Computed values

Calculations on the Zr-Ga compound ZrGa₂ (space group Cmmm, orthorhombic) with DFT (r2SCAN) yield an average imaginary part of the interband relative permittivity (800–2500 nm) of 31.
Calculations on TmSeF (space group Pnma) with r2SCAN shifted to the HSE06 gap (remark: 4f levels left out) yield a direct absorption onset at α = 1 μm⁻¹ of 4.42 eV, a calculated excess of the optical onset over the energy gap of 0.59 eV, a direct absorption onset at α = 10 μm⁻¹ of 4.54 eV, a direct absorption coefficient at 589 nm of 0.00 per μm and an ideal solar cell efficiency η (thickness L = 0.5 μm, direct absorption) of 0.0 %.